DFT results

Zr$_2$Pd$_2$InSb (space group I-42d, No. 122), at T = 600 K / r2SCAN meta-GGA / force from third-order IFCs as % of that from second-order IFCs at classical thermal displacements: 20 / percentage contribution of four-phonon processes to the scattering of heat-carrying phonons: 9 / off-diagonal contribution to lattice thermal conductivity in percent: 6